DFT results

With HSE06, we obtain for Ni on C's site in 4H-SiC [P63mc] (4H polytype, quasi-cubic (k) C site, charge +2, Ni relaxed off the site, like an interstitial beside a vacancy) (remark: from a small supercell, whose images affect the defect strongly) a Ni self-force constant along the softest principal axis of 10.4 eV/Å², an on-site force constant of Ni along the intermediate principal axis of 17.3 eV/Å² and an on-site force constant of Ni along the stiffest direction of 17.8 eV/Å². Calculations on a substitutional Ni impurity at the B site in c-boron nitride (neutral, 3 unpaired electrons) with r2SCAN yield a Ni self-force constant (same in all directions) of 31.9 eV/Å². Calculations on Ni in an interstitial position in zinc-blende indium phosphide [F-43m, cubic] (neutral) with r2SCAN yield a Ni self-force constant along the softest principal axis of 1.9 eV/Å², an on-site force constant of Ni along the intermediate principal axis of 1.9 eV/Å² and an on-site force constant of Ni along the stiffest direction of 2.3 eV/Å². With r2SCAN, we obtain for Ni in an interstitial position in monoclinic hafnia [P2_1/c, monoclinic] (charge +2) a Ni self-force constant along the softest principal axis of 10.4 eV/Å², an on-site force constant of Ni along the intermediate principal axis of 33.4 eV/Å² and an on-site force constant of Ni along the stiffest direction of 36.9 eV/Å².